First-principles data

DFT-r2SCAN run on Ag5Zn4In (P4/mmm, no. 123) finished: perceptual lightness L* = 88, color coordinate a* = 1, b* coordinate in CIELAB colour space = -2, C* = 2
r2SCAN+rVV10 run on KHg2(SO3)Cl3 (Cmc21, no. 36) finished: shear modulus = 8.0 GPa, Young modulus = 21.0 GPa, Poisson ratio = 0.32, crystal density = 4.93 g/cm³, bulk modulus = 18.8 GPa, universal anisotropy = 1.1
DFT-r2SCAN run on AcPtSnO6 (P-31c, no. 163) finished: Pt–O nearest-neighbor distance = 1.98 Å, Sn–O nearest-neighbor distance = 2.07 Å, Ac–O nearest-neighbor distance = 2.53 Å
DFT-HSE06 run on RbGdCdSe3 (Cmcm) finished: computed band gap = 3.00 eV
r2SCAN shifted to the HSE06 gap run on Ca2Ge(PO4)2·2H2O (P-1, no. 2) finished: refractive index at 589 nm at 16° to the c axis = 1.75, n(589 nm) at 29° from the b axis = 1.78, index of refraction at 589 nm along a principal axis tilted 51° from a = 1.79
DFT-r2SCAN run on Li2CeSnS4 (P2/m, no. 10), 119Sn Mössbauer effect finished: Sn Mössbauer shift δ (w.r.t. CaSnO3 or SnO2) = 3.07 mm/s, Sn Mössbauer ΔEQ = -0.08 mm/s, Vzz(Sn) = 0.96 ×10²¹ V/m², (Vxx − Vyy)/Vzz at the Sn site = 0.48
r2SCAN+rVV10 run on Y3Bi2S (P-3m1, no. 164) finished: width of the energy range where the principal components of Re ε differ in sign = 0.11 eV, average imaginary part of the interband relative permittivity (800–2500 nm) = 12
DFT-r2SCAN run on SrSn3 (R-3m, no. 166) finished: width of the energy range where the principal components of Re ε differ in sign = 0.00 eV, average imaginary part of the interband relative permittivity (800–2500 nm) = 59
DFT-HSE06 run on Na3Ba3BiAs2 (P-62m, no. 189) finished: computed band gap = 1.32 eV
r2SCAN+U run on Mg2NiTa2O8 (C2/c, no. 15) finished: conduction-band effective mass = 4.60 m₀
r2SCAN+U run on Y2MnCrO6 (P21/c) finished: me* along b = 2.5 m₀, me* (3° from [100]) = 3.2 m₀, effective electron mass at 3° to the ab-plane normal = 14 m₀
r2SCAN+U run on Na2InUCl8 (P2/m, no. 10) finished: conduction-band effective mass = 0.80 m₀
DFT-r2SCAN run on BaPb2HgF8 (Pmmm) finished: average volume per atom = 17.1 A^3/atom
DFT-r2SCAN run on Ba2Zn5Sn3 (Ibam) finished: Sn 5p orbital occupancy per atom = 3.9, DOS-weighted average of E − EF over occupied Sn 5p states = -2.39 eV
DFT-r2SCAN run on Zr4Rh3Pd (Pm) finished: ρλ along the worst axis = 17.4 ×10⁻¹⁶ Ω m²
r2SCAN+rVV10 run on KLuTe2 (P63/mmc, no. 194) finished: convex hull distance ΔE_hull = 8 meV/atom, atomization energy per atom = 4.20 eV atom⁻¹, crystal density = 5.76 g/cm³, ΔHf (incl. SOC) = -1.557 eV atom⁻¹